Calculated properties

Q: What does r²SCAN on r²SCAN+rVV10 geometries give for a C atom (in C6H8Ru; bonded to 2 H and 2 C; one of 2 alike) of reacted (benzene)(1,3-cyclohexadiene)ruthenium (split into C6H8Ru (on Mo and O) and C6H6 (with no bond to the surface)) on Mo(110) with half a monolayer of O adsorbed at three-fold hollows in a (2×1) pattern (coverage = 0.89/nm2) (remark: other products may be lower)?
A: The net Bader charge of the carbon atom in the ground state is 0.01 e, the atoms-in-molecules (AIM) charge on C with the core vacancy present and its charge counted is -1.08 e, the increase in the adsorbate's Bader electron population with the core hole (an overestimate of the charge transfer) is 0.73 and the initial-state ΔBE(C 1s) range across like atoms (max − min) is 0.07 eV.

Task: estimate the rev-vdW-DF2 result for cyclo[C(CH₂CH₃)CH₂CH₂CHCHCH]* → cyclo[C(CH₂CH₃)CH₂CHCHCHCH]* + H* on Ru(0001) (remark: not checked against measurements).
Answer: ΔE_r (each adsorbed species calculated separately) -0.78 eV

Q: What does PBE0-D3(BJ) on r²SCAN+rVV10 geometries give for the reaction B-O + H2 → B-H + H-O of one molecule with one B-O bond in BPSG (Si₂₈B₆P₄O₇₅ model, Si:B:P = 14:3:2) (at a single typical bond 1.35 Å long, where the attacked boron has 3 B–O bonds and the leaving oxygen has 1 O–B and 1 O–Si bonds 149° apart) (remark: the glass is a bond-switching model)?
A: The calculated HOMO–LUMO gap at Γ of the initial molecule-free cell is 7.73 eV and the calculated band gap E_g of the simulation cell (Γ point, pre-reactive complex) is 7.82 eV.

Q: What does DFT-r2SCAN give for a Ga atom (bonded to 4 O; to 5 O without the defect; 2.14 Å from the defect) at an O vacancy (charge +2; the missing O was bonded to 2 Ga and 2 Zn; nearest metals Ga at 2.1 Å, Zn at 2.2 Å, Zn at 2.3 Å, Ga at 2.3 Å and In at 3.4 Å) in a-InGaZnO₄ cooled at a rate of 3 × 10¹² K/s (remark: not checked against measurements; a learned potential made the glass; without the cell's charged background, about 0.2 eV higher per unit of positive charge; with the core hole its sign may differ)?
A: The Ga 1s binding energy shift without final-state effects, relative to the Ga average in the defect-free film is -0.09 eV and the defect-induced initial-state shift in the Ga 1s binding energy of the same atom is 0.52 eV.

Task: estimate the PBEsol ΔSCF on r²SCAN+rVV10 geometries result for a surface Cl atom (bonded to Ga; level with the surface's top heavy atom; one of 3 alike) of GaN(0001) surface with three Cl atoms per four surface Ga atoms (remark: its lab check passed, but had no case like this; the slab has an unscreened polarization field).
Answer: binding energy E_b of the chlorine 2p3/2 level with respect to the vacuum level on a scale anchored to one measured peak 204.33 eV

Q: What does r²SCAN-D4//ωB97X-D3(BJ) give for the gas-phase dissociative ionization e⁻ + SnMe3(NHtBu) → SnMe3 + NHtBu⁺ (rearranged) + 2 e⁻ (remark: not checked against measurements)?
A: The thermochemical reaction threshold ΔE(0 K) is 7.82 eV.

Task: estimate the ωB97M-V/SMD//B3LYP-D4 with no outer waters result for H₂O₂ dissolved in water (singlet, protonated at O ×2; ligand, in any protonation state: peroxide).
Answer: E_HOMO -11.226 eV, LUMO energy (may be a diffuse state) 1.436 eV, implicit solvation energy -37.8 kJ/mol and dipole moment 2.77 D

Task: estimate the r²SCAN on r²SCAN+rVV10 geometries result for a Si atom (in ClH2Si; bonded to 2 H and Cl, and to O of the surface) of the adsorbed product of the step O-H* + SiH2Cl2 → O-SiH2Cl* + HCl on hydroxylated α-Al₂O₃(0001) slab carrying 15.3 bridging OH groups per square nanometer of surface (coverage = 0.73/nm2) (remark: the product may have lower forms).
Answer: net Bader charge of the silicon atom in the ground state 2.87 e, atoms-in-molecules (AIM) charge on Si with the core vacancy present and its charge counted 2.36 e and increase in the adsorbate's Bader electron population with the core hole (an overestimate of the charge transfer) 0.32

Q: What does DFT-r2SCAN give for an O atom (bonded to 2 In and 2 Zn; 2.60 Å from the defect) at an O vacancy holding one H (charge +1; as H on metal; the missing O was bonded to 2 Ga and 1 Zn; nearest metals Ga at 1.7 Å, Ga at 1.9 Å, Zn at 2.0 Å, In at 3.2 Å and Zn at 3.4 Å) in amorphous In-Ga-Zn oxide (In:Ga:Zn = 1:1:2) (remark: not checked against measurements; a learned potential made the glass; without the cell's charged background, about 0.2 eV higher per unit of positive charge; with the core hole its sign may differ)?
A: The O 1s binding energy shift without final-state effects, relative to the O average in the defect-free film is 0.07 eV and the defect-induced initial-state shift in the O 1s binding energy of the same atom is 0.25 eV.

Q: What does rev-vdW-DF2 on r²SCAN+rVV10 geometries give for lone copper atom on a free-standing one-layer 1H-WSe₂ membrane with one missing Se atom in the top face (remark: the same calculation in r2SCAN+rVV10 missed its lab check)?
A: The binding energy at the most stable site, relative to the free atom (positive = bound) is 2.82 eV and the ΔE at the most stable site, relative to an adatom on the defect-free sheet is -1.83 eV.

Q: What does DFT-r2SCAN give for a Zn atom (bonded to 4 O; 3.57 Å from the defect) at an O vacancy holding one H (charge -1; as H on metal; the missing O was bonded to 1 In, 1 Ga and 1 Zn; nearest metals Ga at 2.0 Å, In at 2.1 Å, Zn at 2.4 Å, In at 3.2 Å and Zn at 3.5 Å) in amorphous In-Ga-Zn-O (In:Ga:Zn = 1:1:4) (remark: not checked against measurements; a learned potential made the glass; it may ionize in a larger cell; metals trap two of the electrons, and in HSE06 such forms are almost never as stable as charge +1; without the cell's charged background, about 0.2 eV higher per unit of positive charge; with the core hole its sign may differ)?
A: The Zn 1s binding energy shift without final-state effects, relative to the Zn average in the defect-free film is -0.38 eV and the defect-induced initial-state shift in the Zn 1s binding energy of the same atom is -0.05 eV.

Task: estimate the ωB97M-V//PBE0-D3(BJ) result for the gas-phase reaction Zr(NMe2)3(O2CH) → ZrH(NMe2)3 + CO2 (remark: not checked against measurements).
Answer: reaction enthalpy at 298 K 183.7 kJ/mol, ΔG_rxn at 298 K and 1 bar 142 kJ/mol, ΔG_rxn at 500 K and 1 bar 111 kJ/mol and ΔG_rxn at 700 K and 1 bar 81 kJ/mol

Task: estimate the scalar-relativistic ωB97M-V result for an isolated pair of neutral B and Rb atoms (lowest electronic state found, relative to the separate atoms) (remark: not checked against measurements).
Answer: interaction energy at a separation of 1.5 Å 6.405 eV, interaction energy at a separation of 1.6 Å 4.529 eV, interaction energy at a separation of 1.8 Å 2.111 eV, interaction energy at a separation of 2 Å 0.669 eV, interaction energy at a separation of 2.2 Å -0.172 eV and interaction energy at a separation of 2.4 Å -0.601 eV

Task: estimate the HSE06 on r²SCAN geometries result for In₂O₃:Cl (Ia-3, 4.17% of O sites, [Cl] = 1.9×10²¹ cm⁻³) (neutral dopants in a periodic supercell, undoped r2SCAN lattice parameters, without SOC) (remark: not checked against measurements).
Answer: E_F − E_C (undoped host with the same number of electrons in jellium) 1.774 eV

Q: What does transition-state theory on HSE06-D3(BJ)//r²SCAN+rVV10 give for the reaction SiH3Cl(g) → SiH2Cl* + H* (dissociative adsorption) at the two atoms of one dimer (bare Si and bare Si) on Si(001)-(2×1):H surface, apart from the reacting sites (2.36 nm² slab cell) (remark: r2SCAN+rVV10 missed its lab check on barriers)?
A: The log10 k_ads→TS (k in s⁻¹) at 1000 °C is 11.9.

Q: What does RPBE on r²SCAN+rVV10 geometries give for one Pd atom on free-standing monolayer 1H-MoS2 with a 21.8° tilt boundary of pentagons and heptagons, with Mo-Mo bonds (remark: the same calculation in r2SCAN+rVV10 missed its lab check)?
A: The binding energy at the most stable site, relative to the free atom (positive = bound) is 2.56 eV, the energy at the top of the pass-through barrier, relative to the atom far from the sheet is -0.30 eV, the ΔE at the most stable site, relative to an adatom on the defect-free sheet is -1.04 eV and the energy difference between the penetration transition state and an adatom on the pristine sheet, positive if the transition state is higher is 1.22 eV.

Q: What does ωB97M-V//ωB97X-D3(BJ) give for the gas-phase dissociation C2H3Cl⁻ (in loosely held pieces) → CHCl + CH2⁻ (parent molecule: chloroethylene) (remark: not checked against measurements; a ground state's spin is unsure; the ion is at best metastable)?
A: The dissociation energy at 0 K is 6.23 eV.

Q: What does rev-vdW-DF2 give for the splitting of surface-bound MoO(NH)(OH) into surface-bound Mo(NH)(OH) and one oxygen adatom on the (001) face of beta-Mo₂N terminated by molybdenum and nitrogen?
A: The Mo-O bond length in the transition state (breaking bond) is 3.31 Å, the modulus of the imaginary harmonic frequency of the transition structure on a rigid slab is 56 cm^-1, the total net Bader charge of the adsorbed species in the TS geometry is -1.42 e and the ZPE correction to E_a,fwd is -0.02 eV.

Q: What does HSE06 on r²SCAN+rVV10 geometries give for wurtzite ZnO with Mg on 58.3% of the cation sites (stress-free, one quasi-random Mg28Zn20O48 cell, lowest unconstrained path found for polarization reversal in 48 formula units) (remark: not checked against measurements; its saddle is one of uniform reversal)?
A: The ferroelectric switching barrier is 35.6 meV per formula unit.

Q: What does transition-state theory on r²SCAN+rVV10 give for bis(cyclopentadienyl)dihydridomolybdenum adsorbed on a full inhibitor layer of acetic acid (bound by AcOH → C2H3O2* + ½ H2; 5.6 per nm²), less one molecule per cell, on pristine TiN(100) (10 Pa gas pressure, 1.78 nm² cell) (remark: not checked against measurements; with estimated vibrations)?
A: The log10 of the equilibrium site occupancy (fraction of sites) by the intact molecule at 250 °C, neglecting reactions is -2.4.

Q: What does B2GP-PLYP-D3(BJ)//ωB97X-D3(BJ) give for the loss of F⁻ from TeF₂ on gas-phase electron attachment to leave neutral TeF (remark: not checked against measurements)?
A: The thermochemical reaction threshold ΔE(0 K) is 0.23 eV.

Task: estimate the transition-state theory on optB88-vdW//r²SCAN+rVV10 result for the reaction O-[C4H12NSi]* + Ru(EtCp)2 → O-Ru(EtCp)* + [C4H12NSi]EtCp* (Ru(EtCp)2 = bis(ethylcyclopentadienyl)ruthenium) at a full inhibitor layer of bis(dimethylamino)dimethylsilane (bound by SiMe2(NMe2)2 + H* → SiC4H12N* + C2H7N; 2.0 per nm²) on a-TiO₂ with a surface OH coverage of 4.1 per nm² (10 Pa gas pressure, 1.46 nm² cell) (remark: not checked against measurements; one patch of a glass that a learned potential made; with estimated vibrations).
Answer: base-10 logarithm of the unimolecular rate constant from the adsorbed state in s⁻¹ at 250 °C -18.6

Q: What does r²SCAN (VASP) give for Te on As's site at the intrinsic stacking fault on (111) in InAs [F-43m] (charge +1)?
A: The Bader charge on Te at the site closest to the fault plane is -0.6 e, the closest tellurium–indium contact at the position nearest the plane of the fault is 2.902 Å, the Te off-site displacement (site nearest the fault plane) is 0.01 Å, the Q_Bader(Te), far from the fault is -0.6 e, the distance from Te to its nearest In neighbor in the bulk-like region far from the fault is 2.899 Å and the off-site shift Δr(Te) at a site remote from the fault is 0.00 Å.

Task: estimate the PBE0-D3(BJ)//ωB97X-D3(BJ) result for the Hf(SiH₃)₃⁻ + SiH₃ channel of dissociative attachment to Hf(SiH₃)₄ in the gas phase (remark: not checked against measurements; a ground state's spin is unsure).
Answer: thermochemical reaction threshold ΔE(0 K) 0.86 eV